DFT results

amorphous In-Ga-Zn oxide (In:Ga:Zn = 1:2:1), Ga atom (bonded to 4 O; 3.29 Å from the defect) at interstitial H (charge -1; as H on metal; nearest metals Zn at 1.7 Å, Ga at 1.9 Å, Ga at 2.5 Å, Ga at 2.8 Å and Zn at 3.1 Å) by LAK on r2SCAN geometries (remark: such values missed their lab check; a learned potential made the glass; usually not the lowest form at this charge; includes a lasting rearrangement of the glass) => C_Q (e²qQ/h) of ⁷¹Ga -11.6 MHz
breaking of the Ge-Sn bond in a cluster model of GeSn, GeH3-SnH3, on reaction with HF in the aqueous phase, 3 further explicit waters, etchant at 1 mol/L, direct path with no adduct by ωB97M-V/SMD//B3LYP-D4 (remark: this method missed its lab check) => ΔG‡(25 °C, largest rise from reactants or any earlier minimum) 143.5 kJ mol⁻¹, per-bond log10 TST rate (rate in s⁻¹) for 1 M etchant at T = 25 °C -12.3, log_10 of the per-bond second-order Eyring rate constant (M⁻¹ s⁻¹) at 25 °C in the dilute limit -12.3